Calculated properties

According to GGA-PBEsol, the band of the scissor of NH2 bonded to Mo and N (one mode per cell) at the reacting site after the step N2H4 → NHNH2* + H* (N2H4 dissociates at a bond to H) on Mo(110), with half a layer of O in threefold hollows (2×1) (1.1 nm² cell) (remark: not checked against measurements; the product may have lower forms) has an IIR per cell (E ⊥ surface) of 19 km/mol. At the GGA-PBEsol level, the band of the Si-O stretch of OH bonded to Si (mixed with the bend of OH bonded to Si; motion of the slab's own bonds; the higher in wavenumber of 2 such; one mode per cell) at the reacting site before the step O-H* + Si(nPr)(OMe)3 → O-Si(OMe)3* + C3H8 on amorphous SiO2 slab bearing 4.1 OH per square nanometer of surface (1.5 nm² surface cell) (remark: not checked against measurements; one small patch, and a learned potential made the glass) shows an IIR per cell (E ⊥ surface) of 0.0 km/mol. According to rev-vdW-DF2, the band of the bend of OH bonded to Ga and Hf (the higher in wavenumber of 2 such; one mode per cell) at the reacting site after the step O-H* + HfCl4 → O-HfCl3* + HCl on amorphous InGaZnO4 slab bearing 6.9 OH per square nanometer of surface (1.2 nm² surface cell) (remark: not checked against measurements; one small patch, and a learned potential made the glass; the product may have lower forms) has an IIR per cell (E ⊥ surface) of 62 km/mol. According to GGA-PBEsol, the band of the bend of SiH bonded to three Si (2 modes per cell) at the reacting site after the step AsH3(g) → AsH2* + H* (at an adatom and the nearest rest atom (bare Si and bare Si)) on clean Si(111) 2×2 adatom reconstruction (1.5 nm² surface cell) (remark: not checked against measurements; the product may have lower forms; rough, from few k-points) has an IIR per cell (in-plane, x + y) of 590 km/mol. At the rev-vdW-DF2 level, the band of the Si-O stretch of O bonded to Al and Si (mixed with the Al-O stretch of O bonded to Al and Si; one mode per cell) at the reacting site after the step O-H* + SiMe3(NMe2) → O-SiMe3* + HNMe2 on hydroxylated α-Al2O3(1-102), with 4.1 terminal OH and 4.1 bridging OH per nm² (1.2 nm² cell) (remark: not checked against measurements; the product may have lower forms) shows an IIR per cell (E ⊥ surface) of 190 km/mol. At the GGA-PBEsol level, the band of the symmetric N-C stretch of CH3 bonded to N (2 modes per cell) at the reacting site before the step N-Hf(NH2)(NMe2)2* + NH3 → N-Hf(NH2)2(NMe2)* + HNMe2 (earlier: Hf(NMe2)4 binds at N-H and loses NMe2 as HNMe2, then NH3 replaces the grafted group's NMe2 with NH2, releasing HNMe2) on β-Si3N4(0001) functionalized with NH2 at 6.0/nm² and NH at 6.0/nm² (1.5 nm² surface cell) (remark: not checked against measurements; rough, from few k-points) shows an IIR per cell (in-plane, x + y) of 510 km/mol. According to r2SCAN+rVV10, the band of the antisymmetric Hf-O stretch of O bonded to two Hf (mixed with the bend of OH bonded to two Hf; one mode per cell) at the reacting site after the step O-H* + HfCp2Cl2 → O-Hf(C5H5)2Cl* + HCl on hydroxylated m-HfO2(-111) (2.3 terminal OH and 2.3 μ-OH per nm²) (1.3 nm² surface cell) (remark: not checked against measurements; the product may have lower forms) has an IIR per cell (E ⊥ surface) of 130 km/mol. According to r2SCAN+rVV10, the band of the C-C stretch of CH bonded to two C and Ru (mixed with the bend of CH bonded to two C and Ru; the highest in wavenumber of 3 such; 3 modes per cell) at the reacting site after the step RuCp2 → C10H9Ru* + H* (RuCp2 dissociates at a C-H bond of a ring) on p(2×2)-O on Ru(0001) at a quarter monolayer in hcp hollows (1.0 nm² surface cell) (remark: not checked against measurements; the product may have lower forms) has an IIR per cell (E ⊥ surface) of 0.2 km/mol. At the GGA-PBEsol level, the band of the twist of CH2 bonded to C and Ir (mixed with the twist of CH2 bonded to two C; wag of CH2 bonded to C and Ir; one mode per cell) at the reacting site after the step Ru(EtCp)2 → C14H17Ru* + H* (Ru(EtCp)2 dissociates at a C-H bond of an ethyl's CH3) on Ir(111), with a quarter layer of O in fcc hollows (2×2) (1.0 nm² surface cell) (remark: not checked against measurements; the product may have lower forms) shows an IIR per cell (E ⊥ surface) of 0.4 km/mol. According to GGA-PBEsol, the band of the antisymmetric Al-N stretch of NH bonded to three Al (one mode per cell) at the reacting site before the step O-H* + HfCl4 → O-HfCl3* + HCl on OH/H-terminated AlN(10-10) (one OH on each surface Al, one H on each surface N) (0.9 nm² surface cell) (remark: not checked against measurements; less sure, as it couples to atoms that were held; rough, from few k-points) has an IIR per cell (in-plane, x + y) of 280 km/mol. At the rev-vdW-DF2 level, the band of the symmetric Si-C stretch of CH3 bonded to Si (one mode per cell) at the reacting site after the step S-H* + SiMe3(NMe2) → S-SiMe3* + HNMe2 on SH/H-terminated Ge(100)-(2×1) (one of each per dimer, all SH on the same side of the dimer row) (1.3 nm² surface cell) (remark: not checked against measurements; the product may have lower forms) shows an IIR per cell (E ⊥ surface) of 8.8 km/mol. At the r2SCAN+rVV10 level, the band of the symmetric Si-H stretch of SiH3 bonded to Si (2 modes per cell) at the reacting site after the step Si2H6(g) → SiH3* + SiH3* (at the two atoms of one dimer (bare Si and bare Si)) on Si0.75Ge0.25(001) slab with 2×1 reconstruction and H passivation of the remaining surface sites (2.4 nm² surface cell) (remark: not checked against measurements; the product may have lower forms) shows an IIR per cell (E ⊥ surface) of 35 km/mol.